r²SCAN run on zinc titanium nitride (ZnTiN2) (space group Pmc21, #26) finished: density = 4.91 g/cm³, energy above competing phases = -52 meV/atom, cohesive energy = 4.99 eV/atom
r2SCAN+rVV10 run on AlZr2Se6 (space group P1, #1) finished: density = 4.82 g/cm³, energy above competing phases = 55 meV/atom, cohesive energy = 4.83 eV/atom, states at Fermi level = 0.11 per eV per atom
r²SCAN run on CoPdZn2 (space group Fm-3m, #225) finished: density = 9.30 g/cm³, energy above competing phases = 89 meV/atom, cohesive energy = 3.19 eV/atom, states at Fermi level = 0.31 per eV per atom
r2SCAN+U run on KFe3Mo2O11 (space group P321, #150) finished: density = 3.76 g/cm³, energy above competing phases = 129 meV/atom
r2SCAN+rVV10 run on Al2HfTe5 (space group C2/m) finished: density = 5.55 g/cm³, energy above competing phases = 29 meV/atom, cohesive energy = 4.00 eV/atom, states at Fermi level = 0.15 per eV per atom
r²SCAN run on Ag2PdAl (space group P21) finished: density = 9.11 g/cm³, energy above competing phases = 25 meV/atom, cohesive energy = 3.80 eV/atom, states at Fermi level = 0.24 per eV per atom
r2SCAN+rVV10 run on MnNb3S6 (space group P3m1, #156) finished: density = 4.83 g/cm³, energy above competing phases = 143 meV/atom, cohesive energy = 5.42 eV/atom, states at Fermi level = 0.29 per eV per atom [lab value: MnNb3S6 (P6322): density = 4.78 g/cm³ (X-ray)]
r2SCAN+U run on Ni2WO6 (space group P-1, #2) finished: density = 6.90 g/cm³, energy above competing phases = 83 meV/atom, states at Fermi level = 0.15 per eV per atom